Simulation summary

## tetragonal Na₂ZnSiSe₃S (P4̄m2, no. 115)
r2SCAN+rVV10 results
bulk elastic modulus: 35 GPa

## orthorhombic Ca₂IrN (Cmcm, no. 63)
LDA results
bulk elastic modulus: 80 GPa

## triclinic Al₇RuSi₁₆O₄₂(O₂)₃ (P1, no. 1)
r2SCAN+rVV10 results
bulk elastic modulus: 55 GPa

## monoclinic Ca₂YAgHg₂O₆ (P2₁/m, no. 11)
r²SCAN results
bulk elastic modulus: 85 GPa

## trigonal RbInO₂ (P3₁21, no. 152)
r2SCAN+rVV10 results
bulk elastic modulus: 58 GPa

## TiB (Pnma)
r²SCAN results
bulk elastic modulus: 216 GPa

## orthorhombic CsSbSe₃ (Immm, no. 71)
r2SCAN+rVV10 results
bulk elastic modulus: 13 GPa

## BaAu2O4 (I41/a)
r²SCAN results
bulk elastic modulus: 104 GPa

## hexagonal CaPdC₃ (P6/mmm, no. 191)
r²SCAN results
bulk elastic modulus: 121 GPa

## trigonal MnFeGe (P3̄m1, no. 164)
r²SCAN results
bulk elastic modulus: 96 GPa

## monoclinic GeTeSe (Cc, no. 9)
r2SCAN+rVV10 results
bulk elastic modulus: 19 GPa

## skutterudite CoAs₃
r2SCAN+rVV10 results
bulk elastic modulus: 128 GPa
experiment: bulk modulus = 101 GPa (skutterudite)

## rhombohedral RbHf₂Zr₂N₅ (R3m, no. 160)
r²SCAN results
bulk elastic modulus: 173 GPa

## rhombohedral Ba₂TaSbO₆ (R3, no. 146)
r²SCAN results
bulk elastic modulus: 59 GPa

## Y₂C electride (R3̄m, no. 166)
r2SCAN+rVV10 results
bulk elastic modulus: 66 GPa

## trigonal Ni₂Cu₅Sn₄Sb₄ (P3̄m1, no. 164)
r²SCAN results
bulk elastic modulus: 90 GPa